Computed values

crystal & symmetry & case & method & remark & formation enthalpy [eV] \\
\hline
trigonal ZrTi$_{2}$Sn$_{2}$S$_{10}$ & P3m1 & neutral antisite zirconium on the titanium sublattice (site 2 of 2), 45 atoms per supercell, pure elements as reference & r2SCAN+rVV10 & - & -1.0 \\
Mg4Pd3In & P4/mmm & neutral Mg-on-In antisite, 32-atom cell, from the pure elements & hybrid DFT (HSE06) & doubtful: it includes the strain energy of another functional's geometry & 0.2 \\
KNa2SbCl6 & R3 & neutral Cl vacancy (4-fold site), 30-atom cell, from the pure elements & hybrid DFT (HSE06) & doubtful: it includes the strain energy of another functional's geometry & 2.6 \\
rhombohedral Ti$_{5}$Ta$_{3}$C$_{4}$ & R3m & neutral missing titanium atom (site 3 of 3), 24 atoms per supercell, pure elements as reference & hybrid DFT (HSE06) & doubtful: it includes the strain energy of another functional's geometry & 4.8 \\